Q: What does DFT (PBE) give for Hf2InN5Y2 in No. 166?
A: The calculated electronic band gap is 0.65 eV.

Q: What does DFT-LDA give for LaMnZn2 in No. 123 (-3% strain along [100], no Poisson relaxation)?
A: The calculated electronic band gap is 0.00 eV.

Task: estimate the HSE06@PBE result for NaCl-type HLi.
Answer: calculated electronic band gap 3.97 eV

Q: What does HSE06@PBE give for HfO9Sr3Zr2 in No. 123?
A: The calculated electronic band gap is 5.23 eV.